Computed values

GaO in Imm2
functional: DFT-HSE06
calculated band gap: 2.82 eV